We ran PBE+D4 on the (0 0 1) surface plane of lautite (CuAsS) in Pnma, No. 62 (10.7 Å film) (remark: doubtful: it includes the strain energy of another functional's geometry) and found that its surface energy γ is 1.23 J/m².

When the (1 1 0) surface plane of PtNi3 in P4/mmm, No. 123 (5.6 Å film) is calculated with PBEsol, the surface energy γ is 2.44 J/m².

When the (0 0 1) surface plane of Co2GeSi in P2_1, No. 4 (4.5 Å film) is calculated with PBEsol, the surface energy γ is 2.15 J/m².

We ran PBEsol on the (0001) surface plane of MnFe2Ni9 in P-3m1, No. 164 (18.2 Å film) and found that its surface energy γ is 2.45 J/m².

When the (0 0 1) surface plane of rutile-type silica (6.7 Å film) is calculated with PBE (remark: doubtful: it includes the strain energy of another functional's geometry), the surface energy γ is 2.63 J/m². In experiments on SiO2 (phase not stated), the mean surface energy is 0.307 J/m² (silica).

We ran r2SCAN on the (0 0 1) surface plane of InGaS3 in C2/m, No. 12 (21.0 Å film) and found that its surface energy γ is 0.77 J/m².

When the (1 0 0) surface plane of magnesium metagermanate in C2/m, No. 12 (16.0 Å film) is calculated with LDA (remark: doubtful: it includes the strain energy of another functional's geometry), the surface energy γ is 1.20 J/m².

We ran PET-MAD-S 1.6 (machine-learned potential) on the (11-20) surface of Ga2AlAs3 in P3m1 (6.1 Å film) and found that its surface energy γ is 0.79 J/m².

We ran PET-OMat-S (machine-learned potential) on the (1 0 0) surface plane of BaSeS3 in P2_1/m, No. 11 (10.9 Å film) and found that its surface energy γ is 0.22 J/m².

We ran LDA on the (1 1 0) surface plane of B2 AlRu (10.5 Å film) and found that its surface energy γ is 2.61 J/m².

When the (11-20) surface of Pb3SSeTe in P3m1 (8.7 Å film) is calculated with r2SCAN (remark: doubtful: it includes the strain energy of another functional's geometry), the surface energy γ is 0.27 J/m².

When the (100) surface of MgCu2O3 in Pmmn (8.1 Å film) is calculated with PW91 (remark: doubtful: it includes the strain energy of another functional's geometry), the surface energy γ is 0.93 J/m².

We ran PBEsol on the (001) surface of Cr in Im-3m (12.7 Å film) (remark: doubtful) and found that its surface energy γ is 3.72 J/m². Experimentally, Cr (bcc, Im-3m) has a mean surface energy of 2.32 J/m² (best value, extrapolated to 0 K).

We ran SevenNet-0 (machine-learned potential) on the (11-20) surface plane of HfNbC2 in R-3m, No. 166 (9.7 Å film) and found that its surface energy γ is 2.86 J/m².

When the (11-20) surface plane of Pb2SeTe in R-3m, No. 166 (4.5 Å film) is calculated with PBEsol, the surface energy γ is 0.28 J/m².

When the (0 1 0) surface plane of nickel trialuminide in C2/m, No. 12 (5.6 Å film) is calculated with PET-OMat-S (machine-learned potential), the surface energy γ is 1.14 J/m².

When the (101) surface of Ca3Cu2O4Cl2 in I4/mmm (3.8 Å film) is calculated with r2SCAN (remark: doubtful: it includes the strain energy of another functional's geometry), the surface energy γ is 0.91 J/m².

We ran LDA on the (101) surface of Ti4NbRu5 in P4/m (11.2 Å film) (remark: doubtful: it includes the strain energy of another functional's geometry) and found that its surface energy γ is 3.32 J/m².

We ran PET-OMat-S (machine-learned potential) on the (0 1 0) surface plane of CdHg2Zn2Te5 in Cm, No. 8 (8.8 Å film) and found that its surface energy γ is 0.15 J/m².

We ran PBEsol on the (0 1 0) surface plane of Sc2TiSiO7 in Cm, No. 8 (13.1 Å film) (remark: doubtful: it includes the strain energy of another functional's geometry) and found that its surface energy γ is 1.34 J/m².

We ran SevenNet-l3i5+D3(BJ) (machine-learned potential) on the (0 0 1) surface plane of scheelite-type hafnium germanate (7.9 Å film) and found that its surface energy γ is 1.25 J/m².

When the (110) surface of antifluorite Li2S in Fm-3m (4.0 Å film) is calculated with PET-MAD-S 1.6 (machine-learned potential), the surface energy γ is 0.55 J/m².

When the (0 0 1) surface plane of B20 manganese monosilicide in P2_13, No. 198 (4.5 Å film) is calculated with PBEsol (remark: doubtful: it includes the strain energy of another functional's geometry), the surface energy γ is 2.39 J/m².

When the (0001) surface plane of D019 trititanium aluminide (6.9 Å film) is calculated with LDA (remark: doubtful: it includes the strain energy of another functional's geometry), the surface energy γ is 2.30 J/m².

We ran PBE on the (1 1 0) surface plane of alpha-copper indium diselenide (6.1 Å film) (remark: doubtful: it includes the strain energy of another functional's geometry) and found that its surface energy γ is 0.34 J/m².

When the (1 0 1) surface plane of nickel oxide in P4_2/mmc, No. 131 (9.7 Å film) is calculated with RPBE, the surface energy γ is 0.91 J/m².

When the (0 1 0) surface plane of TiMo in Cmmm, No. 65 (18.4 Å film) is calculated with MACE-MPA-0 (machine-learned potential), the surface energy γ is 2.16 J/m².

When the (11-20) surface of HfZrCN in R3m (9.7 Å film) is calculated with PBE (remark: doubtful: it includes the strain energy of another functional's geometry), the surface energy γ is 3.15 J/m².

We ran optB88-vdW on the (11-20) surface of TlBiSeTe in R3m (8.7 Å film) (remark: doubtful: it includes the strain energy of another functional's geometry) and found that its surface energy γ is 0.42 J/m².

When the (0 0 1) surface plane of Mg2ZnO3 in Immm, No. 71 (4.5 Å film) is calculated with r2SCAN (remark: doubtful: it includes the strain energy of another functional's geometry), the surface energy γ is 2.48 J/m².

When the (1 0 0) surface plane of tin antimonide in I-4m2, No. 119 (11.9 Å film) is calculated with r2SCAN (remark: doubtful: it includes the strain energy of another functional's geometry), the surface energy γ is 0.17 J/m².

We ran SevenNet-l3i5 (machine-learned potential) on the (11-20) surface plane of wurtzite gallium antimonide in P6_3mc, No. 186 (12.9 Å film) and found that its surface energy γ is 0.38 J/m².